DFT results

S4 Ta1 W1 in Cm, two-dimensional structure, 2 layers by DFT-r2SCAN -> workfunction 6.0 eV
NbW2 in I4/mmm, (100) surface, 8.0 Å film by DFT-PBE -> workfunction 4.0 eV
B2 ScRh in Pm-3m, (110) slab, 11.3 Å film by DFT-HSE06 -> workfunction 4.1 eV
Si1 Ti1 in Cmmm, (010) slab, 4.1 Å film by DFT-PBE -> workfunction 3.7 eV
P2 W1 in C2/m, (110) slab, 5.8 Å film by DFT (LDA) -> workfunction 5.0 eV
Ba2 N1 in R-3m, (11-20) slab, 5.9 Å film by DFT (LDA) -> workfunction 0.8 eV
C1 N2 Ti2 V1 in P-3m1, (10-10) slab, 7.8 Å film by vdW-DF-cx (remark: doubtful) -> workfunction 3.7 eV
Co1 Ni1 Si4 in R-3m, (11-20) slab, 3.8 Å film by DFT-PBE -> workfunction 4.6 eV
C2 Nb1 Ta1 in P4/mmm, (110) slab, 4.4 Å film by DFT-PBEsol -> workfunction 3.4 eV
FeB-type HfSi in Pnma, (100) slab, 6.8 Å film by DFT-PBEsol -> workfunction 2.9 eV
Mo1 W1 in P21/m, (001) slab, 20.5 Å film by DFT-r2SCAN -> workfunction 4.3 eV
Co1 Cu4 in C2/m, (100) slab, 3.6 Å film by DFT-PBEsol -> workfunction 4.9 eV
Hf1 N2 O1 Ti2 in I4mm, (110) slab, 8.7 Å film by DFT-PBE -> workfunction 2.3 eV
C2 Hf1 Ta1 in R-3m, (11-20) slab, 4.8 Å film by DFT (LDA) -> workfunction 4.1 eV
Ca2 Pt1 Zn1 in Amm2, (010) slab, 4.2 Å film by DFT-PBE -> workfunction 2.7 eV
C1 Si1 in P63/mmc, (10-10) slab, 12.4 Å film by DFT-PBEsol -> workfunction 6.0 eV [measured: C1 Si1 (phase not stated): work function = 3.5 eV (apparent (Richardson) work function, thermionic emission)]